DFT results

| Crystal | Symmetry | Case | Theory | Remark | Result |
|---|---|---|---|---|---|
| ScPdGa | P-6m2 | (11-20) surface, 6.5 Å film | r²SCAN+SOC | - | density of states within about 0.2 eV of the Fermi level 0.826 states/eV per atom |
| intermetallic HfAuCuIn | - | (110) slab, thickness ≈ 9 Å, Ag substituted for the outermost Cu | vdW-DF3-opt1 | - | density of states within about 0.2 eV of the Fermi level 0.473 states/eV per atom |
| Sc2HfIn3 | P4/mmm | (101) surface, 6.1 Å film | HSE12s | - | density of states within about 0.2 eV of the Fermi level 0.608 states/eV per atom |
| hexagonal intermetallic Ag₃Cu | P6₃/mmc | (101̄0) slab, film thickness 9.7 Å | SG4 | - | density of states within about 0.2 eV of the Fermi level 0.279 states/eV per atom |
| HgZnSeTe | Pmn21 | - | LDA | - | density of states within about 0.2 eV of the Fermi level 0.018 states/eV per atom; shear modulus (Hill average) 20.35 GPa; Young's modulus (Hill average) 54.32 GPa; Poisson's ratio (Hill average) 0.335; longitudinal speed of sound in a polycrystal 3.376 km/s; transverse speed of sound in a polycrystal 1.683 km/s |
| NiSn | P63/mmc | - | HSE06 | - | density of states within about 0.2 eV of the Fermi level 0.402 states/eV per atom; mean Fermi velocity 9.358 10⁵ m/s |
| intermetallic TbPd₂Sn | - | (110) slab, thickness ≈ 10 Å, Pb substituted for the outermost Sn | r²SCAN | doubtful: the cell isn't fully relaxed | density of states within about 0.2 eV of the Fermi level 1.404 states/eV per atom; spin polarisation near the Fermi level -55.85 %; largest spin moment on one atom 5.966 μB |
| monoclinic Ti₅MoC₆ (titanium molybdenum carbide) | C2/m | (010) slab, film thickness 4.6 Å | GGA-PBEsol | - | density of states within about 0.2 eV of the Fermi level 0.566 states/eV per atom |
| Hf₄VC₅ (hafnium vanadium carbide) | - | (001) slab, around 11 Å thick, {100} surface in the parent cubic setting, substitutional Si on the outermost C sites | r²SCAN | doubtful | density of states within about 0.2 eV of the Fermi level 0.459 states/eV per atom |
| WAs2 | Cmc21 | (010) surface, 17.6 Å film | rev-vdW-DF2 | - | density of states within about 0.2 eV of the Fermi level 0.366 states/eV per atom |
| InGa4PSb4 | R3m | - | GGA-PBEsol | - | density of states within about 0.2 eV of the Fermi level 0.070 states/eV per atom; shear modulus (Hill average) 28.04 GPa; Young's modulus (Hill average) 71.44 GPa; elastic constant C11 91.37 GPa; elastic constant C12 35.05 GPa; elastic constant C13 28.90 GPa |
| CrP4 | C2/c | (001) surface, 7.9 Å film | HSE06 | doubtful | density of states within about 0.2 eV of the Fermi level 0.131 states/eV per atom; spin polarisation near the Fermi level -20.66 %; largest spin moment on one atom 2.472 μB |
| MgIr2Zn6 | - | (11-20) film, about 7 Å thick ({10-10} on the underlying hexagonal axes), with Cd for the outermost Zn | r²SCAN | - | density of states within about 0.2 eV of the Fermi level 0.406 states/eV per atom |
| rhombohedral CrSb₃S₈ | R3̄m | two-dimensional crystal, 1L nanosheet | rev-vdW-DF2 | - | density of states within about 0.2 eV of the Fermi level 0.364 states/eV per atom; spin polarisation near the Fermi level 2.73 %; largest spin moment on one atom 2.165 μB |
| tetragonal intermetallic Cr₃Al₄ | I4/mmm | - | optB86b-vdW | - | density of states within about 0.2 eV of the Fermi level 0.477 states/eV per atom; spin polarisation near the Fermi level -16.43 %; largest spin moment on one atom 1.876 μB |
| tetragonal La₄In₂O (lanthanum indium oxide) | I4/mmm | (100) slab, film thickness 9.8 Å | HSE06 | - | density of states within about 0.2 eV of the Fermi level 0.598 states/eV per atom |
| tetragonal intermetallic Au₄In | I4/m | (100) slab, film thickness 13.2 Å | TM | - | density of states within about 0.2 eV of the Fermi level 0.269 states/eV per atom |
| TaNiCu | P-6m2 | (11-20) surface, 10.3 Å film | r²SCAN | - | density of states within about 0.2 eV of the Fermi level 0.854 states/eV per atom |
| Zn2Al7 | P-31m | - | r²SCAN+D3(BJ) | - | density of states within about 0.2 eV of the Fermi level 0.323 states/eV per atom |
| trigonal PtPd₂Te₃Se₃ | P3m1 | (112̄0) slab, film thickness 3.9 Å | GGA-PBEsol | - | density of states within about 0.2 eV of the Fermi level 0.443 states/eV per atom |
| monoclinic intermetallic Ta₃Mo₈ | C2/m | (110) slab, film thickness 8.3 Å | r²SCAN+rVV10 | - | density of states within about 0.2 eV of the Fermi level 0.731 states/eV per atom |
| orthorhombic intermetallic TaW₃Mo₄ | Immm | (010) slab, film thickness 6.7 Å | r²SCAN | - | density of states within about 0.2 eV of the Fermi level 0.900 states/eV per atom |
| cubic intermetallic CaPdBi | F4̄3m | (110) slab, film thickness 7.1 Å | optB88-vdW | - | density of states within about 0.2 eV of the Fermi level 0.846 states/eV per atom |
| tetragonal ordered Hf₀.₅Zr₂.₅Ru₂ | P4/mmm | (110) slab, film thickness 6.9 Å | GGA-PBEsol | - | density of states within about 0.2 eV of the Fermi level 0.888 states/eV per atom |